Calculated properties

r2SCAN gives N on O's site next to a vacancy of O in rutile GeO2 (P42/mnm) (charge +1, nearly C2v symmetry) an average distance between the defect N atom and 2 neighboring Ge atoms of 1.791 Å and a total magnetic moment (spin contribution) of 0 Bohr magnetons.